First-principles data

Formula & Symmetry & Theory & Result \\
\hline
(H3O)4(SO4)2·9H2O & Cm & r2SCAN+SOC & spin splitting of the valence band 0.00 meV; spin splitting of the conduction band 0.00 meV \\
Na3CaB5O10 & P-1 & r2SCAN+SOC & spin splitting of the valence band 0.00 meV; spin-splitting parameter α of the valence band 0.00 eV Å; spin splitting of the conduction band 0.00 meV; spin-splitting strength α in the conduction band 0.00 eV Å \\
ReK$_{2}$Rb$_{3}$O$_{6}$ & C2/m, no. 12 & r2SCAN+SOC & spin splitting of the valence band 0.00 meV; spin-splitting parameter α of the valence band 0.00 eV Å; spin splitting of the conduction band 0.00 meV; spin-splitting strength α in the conduction band 0.00 eV Å \\
AcTeI & Pmmn, no. 59 & r2SCAN+SOC & spin splitting of the valence band 0.00 meV; spin-splitting parameter α of the valence band 0.00 eV Å; spin splitting of the conduction band 0.00 meV; spin-splitting strength α in the conduction band 0.00 eV Å \\
Ca14Zn4Al12O35 & F23 & r2SCAN+SOC & spin splitting of the valence band 1 meV; spin splitting of the conduction band 0.00 meV \\
C$_{5}$H$_{7}$N$_{3}$ & P2$_{1}$2$_{1}$2$_{1}$, no. 19 & r2SCAN+SOC & spin splitting of the valence band 0.00 meV; spin splitting of the conduction band 0.00 meV \\
YBa$_{2}$F$_{7}$ & Pnma, no. 62 & r2SCAN+SOC & spin splitting of the valence band 0.00 meV; spin-splitting parameter α of the valence band 0.00 eV Å; spin splitting of the conduction band 0.00 meV; spin-splitting strength α in the conduction band 0.00 eV Å \\
K₅OIBr₂ & #71 & r2SCAN+SOC & spin splitting of the valence band 0.00 meV; spin-splitting parameter α of the valence band 0.00 eV Å; spin splitting of the conduction band 0.00 meV; spin-splitting strength α in the conduction band 0.00 eV Å \\
C$_{7}$H$_{10}$N$_{2}$O & Pca2$_{1}$, no. 29 & r2SCAN+SOC & spin splitting of the valence band 0.00 meV; spin splitting of the conduction band 0.00 meV \\
ordered TlHg$_{0.5}$Zn$_{0.5}$Cl$_{3}$ & C2/m, no. 12 & r2SCAN+SOC & spin splitting of the valence band 0.00 meV; spin-splitting parameter α of the valence band 0.00 eV Å; spin splitting of the conduction band 0.00 meV; spin-splitting strength α in the conduction band 0.00 eV Å \\
C$_{5}$H$_{6}$OS & P2$_{1}$/c, no. 14 & r2SCAN+SOC & spin splitting of the valence band 0.00 meV; spin-splitting parameter α of the valence band 0.00 eV Å; spin splitting of the conduction band 0.00 meV; spin-splitting strength α in the conduction band 0.00 eV Å \\
YbCaI$_{4}$ & P2/m, no. 10 & r2SCAN+SOC & spin splitting of the valence band 0.00 meV; spin-splitting parameter α of the valence band 0.00 eV Å; spin splitting of the conduction band 0.00 meV; spin-splitting strength α in the conduction band 0.00 eV Å \\
Ga$_{3}$Cs & I$\bar{4}$m2, no. 119 & r2SCAN+SOC & spin splitting of the valence band 30 meV; spin splitting of the conduction band 4 meV \\
H$_{5}$O$_{7}$InP$_{2}$ & P6$_{3}$mc, no. 186 & r2SCAN+SOC & spin splitting of the valence band 0.00 meV; spin splitting of the conduction band 0.00 meV \\
(C$_{6}$H$_{8}$N$_{2}$)(C$_{6}$Br$_{2}$F$_{4}$) & P$\bar{1}$, no. 2 & r2SCAN+SOC & spin splitting of the valence band 0.00 meV; spin-splitting parameter α of the valence band 0.00 eV Å; spin splitting of the conduction band 0.00 meV; spin-splitting strength α in the conduction band 0.00 eV Å \\
KSb$_{2}$Cl$_{7}$ & P$\bar{1}$, no. 2 & r2SCAN+SOC & spin splitting of the valence band 0.00 meV; spin-splitting parameter α of the valence band 0.00 eV Å; spin splitting of the conduction band 0.00 meV; spin-splitting strength α in the conduction band 0.00 eV Å \\